Computed values

Calculations on an O vacancy with added 2 F near the interface of orthorhombic Hf0.5Zr0.5O2(100) on amorphous SiO2 (depth into orthorhombic Hf$_{0.5}$Zr$_{0.5}$O$_{2}$ from interface 1: 0.3 Å) with HSE06 (remark: one site in one model; this method missed its lab check) yield an A$_{iso}$(17O) of the atom with the highest spin population, q = +1 of -49.6 MHz.

Calculations on aqueous Si(OH)2-CH2 in the ring Si(OH)2CH2(SiH2CH2)2 (reactant state, dash marks the bond to be attacked) with B3LYP-D4/C-PCM yield an internuclear distance of the scissile Si–C bond to the leaving group of 1.851 Å.

With r2SCAN, we obtain for a Zn atom (bonded to 4 O; 3.21 Å from the defect) at interstitial H (charge -1; as H on metal; nearest metals Zn at 1.6 Å, Zn at 1.7 Å, Zn at 3.0 Å, Ga at 3.1 Å and Zn at 3.2 Å) in amorphous InGaZnO4 (remark: not checked against measurements; a learned potential made the glass; usually not the lowest form at this charge; without the cell's charged background, about 0.2 eV higher per unit of positive charge; with the core hole its sign may differ) an initial-state zinc 1s core-electron binding energy minus its mean value in the film without defects of -0.10 eV and an initial-state ΔBE(Zn 1s) vs. the same atom without the defect of -0.11 eV.

With ωB97M-V/C-PCM//B3LYP-D4, we obtain for the hydrolytic splitting of the Ge–Ge bond of the Ge model cluster GeH$_{2}$(GeH$_{3}$)-GeH$_{3}$ in water with the help of H$_{3}$PO$_{4}$ (with 3 extra water molecules treated explicitly, 1 mol L⁻¹ etchant, direct pathway involving no adduct) (remark: this method missed its lab check) a ΔG(separated reactants → reactant complex) at 25 °C of 41.9 kJ mol⁻¹, a Gibbs free energy of the first transition state (Ge-O bond formation and Ge-Ge bond cleavage) relative to the separated reactants at 25 °C of 190.7 kJ mol⁻¹, a G$_{rel}$ of the intermediate after bond scission and attachment of a new group to the center (25 °C, reference: separated reactants) of 172.9 kJ mol⁻¹ and a G$_{rel}$ of the product complex (25 °C, reference: infinitely separated reactants) of 62.2 kJ mol⁻¹.

Calculations on a Ga dangling bond (backed by three N) near the interface of SiO2 on GaN(1-100) (0.7 Å into the GaN from interface 2) with HSE06 (remark: one site in one model) yield a total spin magnetic moment (q = 0) of 1 μ_B, a d$_{min}$ of the Ga atom (bond to N, q = 0) of 1.997 Å, an IAO partial charge on Ga (charge state 0) of 0.59 e and a largest local magnetic moment by Hirshfeld analysis, on Ga, charge state 0 of 0.52 μ_B.

With r²SCAN+rVV10, we obtain for the etch step (*CH2)(*O)2SiF + HF(g) + HF(g) → (*CH2)(*O)SiF2 + *OH + HF(g) (HF breaking the Si-O back bond, with a second HF as the proton's relay; CH2 in place of one of the site's O neighbours) on low-cristobalite SiO$_{2}$(101) carrying 4.9 single silanol (≡Si–OH) sites per nm² (supercell cross-section 1.63 nm²) a Si-F distance at the transition state (a bond that the reaction forms) of 1.98 Å, a F-H distance at the transition state (a bond that the reaction forms) of 1.14 Å, a O-H distance at the transition state (a bond that the reaction forms) of 1.06 Å, a F-H distance at the transition state (a bond that the reaction breaks, shorter of two) of 1.12 Å, a F-H distance at the transition state (a bond that the reaction breaks, longer of two) of 1.38 Å and a silicon–oxygen separation in the transition state for the bond that breaks of 1.75 Å.

Calculations on HCOO(ads) on Ir(111) (cell cross-section 1.03 nm^2) with optB88-vdW//rev-vdW-DF2 (remark: a forced packing, past saturation) yield an average formation energy per adsorbate at a coverage of 10.7 nm⁻², relative to gas-phase H$_{2}$O, CH$_{4}$ and H$_{2}$ of 1.79 eV and an average formation energy per adsorbate at a coverage of 11.6 nm⁻², relative to gas-phase H$_{2}$O, CH$_{4}$ and H$_{2}$ of 2.11 eV.

Calculations on CHCHCCH* → C$_{2}$H$_{2}$* + CHC* on Mo(110) with RPBE//rev-vdW-DF2 yield an activation energy from the adsorbed reactant of 0.46 eV.

With ωB97M-V/C-PCM//B3LYP-D4, we obtain for the Si-N cleavage reaction in silicon nitride wet etching by aqueous OH⁻ (model cluster Si(NH$_{2}$)$_{2}$F-N(SiH$_{3}$)$_{2}$) (extra explicit waters: 3, etchant: 1 M, mechanism: associative) (remark: this method missed its lab check; probably overstates the barrier, as another protonated group would leave first; ωB97M-V's Si-N barriers are far below those from measured etch rates) a ΔG‡(25 °C, largest rise from reactants or any earlier minimum, incl. off-path) of 48.9 kJ mol⁻¹ and a log10(k$_{Eyring}$/s⁻¹) per bond at 25 °C with 1 mol/L etchant of 4.2.

Calculations on gaseous RuF5⁻ (quintet, anion of: ruthenium pentafluoride) with r²SCAN-D4//ωB97X-D3(BJ) (remark: a ground state's spin is unsure) yield a triplet–quintet electronic energy gap, E(triplet) − E(quintet) of 0.33 eV.

Calculations on polar orthorhombic (Pca21) HfO2 with Ce on 6.25% of the cation sites (clamped to the polar phase's (111) plane at +3% biaxial strain, in its own lowest orientation, one quasi-random Hf30Ce2O64 cell) with r2SCAN (remark: not checked against measurements) yield a pseudocubic short-axis length of 5.130 Å, an intermediate edge length of the pseudocubic cell of 5.136 Å and a longest pseudocubic lattice parameter of 5.345 Å.

Calculations on the reaction O-H* + HfCp(OMe)3 → O-Hf(C5H5)(OMe)2* + MeOH (HfCp(OMe)3 = (cyclopentadienyl)trimethoxohafnium) on amorphous Ta$_{2}$O$_{5}$ film surface with an areal OH density of 4.7/nm² (1.27 nm² surface unit cell, gas-phase pressure of 10 Pa) with transition-state theory on ωB97M-V//r²SCAN+rVV10 (remark: r2SCAN+rVV10 missed its lab check on sticking probabilities; includes a rearrangement of the surface; one patch of a glass that a learned potential made; the slab has a lower form; with estimated vibrations) yield a log10 of net reaction events per site per second at 150 °C, disregarding competing reactions of 4.1, a log10 of net reaction events per site per second at 250 °C, disregarding competing reactions of 4.1, a log10 of net reaction events per site per second at 350 °C, disregarding competing reactions of 4.1 and a log10 of net reaction events per site per second at 450 °C, disregarding competing reactions of 4.0.

Calculations on the S atom at a Σ9 [1$\bar{1}$0] asymmetric tilt boundary with (111)/($\bar{1}$$\bar{1}$5) boundary planes in fcc Cu (1.00 nm² per solute atom) with RPBE (remark: the same calculation in r2SCAN missed its lab check) yield a solute binding energy at the most stable site relative to a substitutional site in bulk Cu, negative if bound of -0.54 eV.

With r2SCAN, we obtain for an H atom (of a hydroxyl; nearest O at 0.980 and 2.08 Å; its O has Zn at 1.96 Å (which has 4 O), Zn at 2.01 Å (4 O), In at 2.36 Å (5 O)) at interstitial H (charge +1; as a hydroxyl; nearest metals Zn at 2.3 Å, Zn at 2.4 Å, Zn at 2.5 Å, Zn at 2.6 Å and In at 2.7 Å) in amorphous In-Ga-Zn oxide (In:Ga:Zn = 1:1:4) (remark: such values missed their lab check, which had only other elements; a learned potential made the glass) a ²H C_Q of 0.251 MHz and an EFG tensor asymmetry of 0.02.

Calculations on antipolar orthorhombic (Pbca) ZrO2 with La on 6.25% of the cation sites, Gd on 6.25% of the cation sites and compensating vacancies on 3.12% of the O sites (stress-free, one quasi-random Zr28La2Gd2O62 cell) with r²SCAN+rVV10 (remark: not checked against measurements; the polar phase is strongly distorted) yield an energy referenced to the polar Pca21 structure of 1.0 meV per formula unit.

Calculations on the bond scission of adsorbed CH$_{3}$OH that gives CH$_{3}$* and OH* on the Si-terminated (10$\bar{1}$2) surface of NbSi$_{2}$ with r²SCAN+rVV10//rev-vdW-DF2 (remark: the same calculation in rev-vdW-DF2 missed its lab check; a structure isn't fully relaxed; a lower path, on which other bonds change too, may exist) yield an activation energy from the adsorbed reactant of 0.76 eV and an energy of the activated complex relative to the reactant in the gas phase of 0.08 eV.

Calculations on O atoms dispersed at random in the lattice interstices of Ni$_{2}$Si [Pnma] (N$_{defects}$/N$_{sites}$ = 12.0/100) with r²SCAN on PBEsol geometries (remark: a cell changed shape, which a film might not allow; not fully relaxed) yield a DOS at E$_{F}$ of 0.37 states/(eV atom).

With DD-RSH-CAM, we obtain for a substitutional Na impurity at the Ga site in wurtzite GaN a q$_{max}$ (stable charge states) of 1 e and a lower limit of the stable charge states of -2 e.

Calculations on interstitial H near the interface of pseudomorphic Si0.75Ge0.25 on Si(001) (4.1 Å into the Si0.75Ge0.25 from interface 1, bonded to 1 Ge + 1 Si at charge +1, bonded to 1 Si at charge -1, Fermi level at the VBM of Si0.75Ge0.25, against H2 molecules) with HISS (remark: one site in one model; not checked against measurements) yield an E$_{f}$ (q = +1) of 0.96 eV, an E$_{f}$ (q = 0) of 1.85 eV and an E$_{f}$ (q = -1) of 2.37 eV.

With HSE06 on r²SCAN+rVV10 geometries, we obtain for P21/c Hf$_{0.5}$Zr$_{0.5}$O$_{2}$ with 12.5% of the cations replaced by Er, charge-balanced by O vacancies at 3.12% site concentration (zero pressure, one Hf$_{14}$Zr$_{14}$Er$_{4}$O$_{62}$ SQS) (remark: not checked against measurements; 4f levels left out) a calculated E$_{g}$ (counting any defect levels) of 5.15 eV.

With r²SCAN+rVV10, we obtain for 6-atom Pt cluster on the Ru(0001) surface (lowest-energy isomer identified, without surface reaction) (remark: this method missed its lab check; a larger cell may hold a lower, longer shape) an E$_{b}$/n relative to isolated adatoms (positive = attractive) of 0.45 eV, an adatom detachment energy (one atom, final state an isolated adatom) of 0.94 eV, an E$_{form}$ per atom (vs. bulk metal) of 0.08 eV, a mean adsorption energy per atom relative to free atoms (positive = exothermic) of 6.03 eV, an energy required to break up into separate 4- and 2-atom clusters on the surface of 1.32 eV and an energy required to break up into separate 3- and 3-atom clusters on the surface of 0.98 eV.

With RPBE, we obtain for the Al-terminated θ-CuAl2(110) / about 5 Å of melt-quenched TaN / Al-terminated θ-CuAl2(110) junction (lowest-energy of 3 small samples, layers listed bottom to top, close-packed rows parallel) (remark: the same calculation in r2SCAN missed its lab check; a learned potential made the glass; the film has reacted with the leads) a W$_{sep}$ (rigid) at the weakest rigid cut of 2.01 J m-2, a W$_{sep}$ (relaxed) at the weakest rigid cut of 1.92 J m-2, a rigid work of separation (between the lower CuAl2 and the TaN) of 3.04 J/m² and a rigid work of separation (between the TaN and the upper CuAl2) of 2.30 J/m².

With binary-encounter-Bethe (BEB) theory on Hartree-Fock orbitals with an ωB97M-V threshold, we obtain for gaseous SiCl3(NEtMe) (name: trichloro(ethylmethylamino)silane) (remark: not checked against measurements) a peak electron-impact TICS of 21.2 Å² and a position of the maximum in the electron ionisation cross-section of 74 eV.

With r²SCAN-D4/SMD//B3LYP-D4, we obtain for the oxidation in water of the germanium–hydrogen bond of GeH(GeH$_{3}$)$_{2}$-H, a cluster representing germanium, by H$_{2}$O$_{2}$ (no further explicit waters, etchant at 1 mol/L, one-step oxidation) (remark: this method missed its lab check) a ΔG(separated reactants → reactant complex) at 25 °C of 23.4 kJ mol⁻¹ and a G$_{rel}$ of the product complex (25 °C, reference: infinitely separated reactants) of -338.8 kJ mol⁻¹.

With ωB97X-D3(BJ), we obtain for gaseous TeCl(NHMe)⁺ (doublet, cation of: chloro(methylamido)tellurium) a zero-point energy of 1.494 eV and a highest ν$_{harm}$ of 3585 1/cm.

Calculations on wurtzite GaN with Ca on 25% of the cation sites and Zr on 25% of the cation sites (stress-free, one quasi-random Ga24Ca12Zr12N48 cell) with HSE06 (remark: this method missed its lab check) yield a calculated E$_{g}$ (counting any defect levels) of 2.55 eV.

Calculations on aqueous [Ru(C6H4O2)(H2O)4]⁺ (octahedral, doublet, ligand bound by 2 phenolic O; ligand, in any protonation state: catecholate) with ωB97M-V/SMD//B3LYP-D4 with no outer waters yield an energy of the highest occupied molecular orbital of -7.537 eV, a lowest unoccupied MO energy (orbital may be spatially diffuse) of -0.990 eV, a solvation free energy (continuum model) of -364.9 kJ mol⁻¹ and a dipole moment about the center of mass of 21.63 D.

With HSE06, we obtain for interstitial hydrogen in amorphous indium gallium zinc oxide (In:Ga:Zn = 1:3:2) (168-atom cell, configuration 6, Fermi energy at the conduction band edge, ½H$_{2}$ reference) (remark: a learned potential made the glass; the activation energy is too high, to judge by measurements) an E$_{f}$ + E$_{m}$ (lowest formation energy, long-range migration barrier), q = +1 of 0.71 eV.

With r2SCAN, we obtain for a Zn atom (neighbours O at 2.04, 2.05, 2.17, 2.27 and 2.39 Å; H at 1.82 Å; nearest metal In at 3.10 Å; 1.82 Å from the defect) at interstitial H (charge -1; as H on metal; nearest metals Zn at 1.8 Å, In at 1.9 Å, Zn at 2.9 Å, Ga at 3.0 Å and Zn at 3.2 Å) in amorphous indium gallium zinc oxide with an atomic ratio of In:Ga:Zn = 1:1:2 (remark: not checked against measurements; a learned potential made the glass; usually not the lowest form at this charge; without the cell's charged background, about 0.2 eV higher per unit of positive charge; with the core hole its sign may differ) an initial-state zinc 1s core-electron binding energy minus its mean value in the film without defects of 0.05 eV and an initial-state ΔBE(Zn 1s) vs. the same atom without the defect of 0.30 eV.

Calculations on a freestanding (100)-oriented tetragonal ZrO$_{2}$ (P42/nmc) thin film with a thickness of 8 cation layers (orientation given for a 3.6 × 3.6 × 5.2 Å bulk cell, top and bottom each with 1 × (O exchanged for 2 F) per 37 Å²) with r²SCAN+rVV10 (remark: not checked against measurements; it may have no barrier to the lower form; only metastable) yield a mean interplanar spacing of cation planes 1 and 2 over both film surfaces, indexed from each surface inwards of 1.489 Å, a mean interplanar spacing of cation planes 2 and 3 over both film surfaces, indexed from each surface inwards of 2.018 Å, a mean interplanar spacing of cation planes 3 and 4 over both film surfaces, indexed from each surface inwards of 1.675 Å and a mean interplanar spacing of cation planes 4 and 5 over both film surfaces, indexed from each surface inwards of 1.916 Å.

Calculations on hexafluorobutadiene adsorbed on bare C54-TiSi2(001) (coverage 0.64 per nm², reacted: split into C4F3 (on Si and Ti) and 3 × F (on Ti), 3 C-F bonds opened) with rev-vdW-DF2 (remark: not checked against measurements; the thin slab distorts; the surface is metastable, as it has a lower form; other products may be lower) yield an energy change on reactive adsorption of the gas-phase molecule (negative if exothermic) of -8.37 eV.

Calculations on Li and B co-doped wurtzite ZnO (4.17% and 4.17% of cation sites, respectively) (zero pressure, one Zn$_{44}$Li$_{2}$B$_{2}$O$_{48}$ SQS) with PBEsol (remark: not checked against measurements) yield a static dielectric constant in the c-plane, strain-clamped of 10.11 and a static dielectric constant parallel to c at constant strain, ε$_{∥}$^S of 10.70.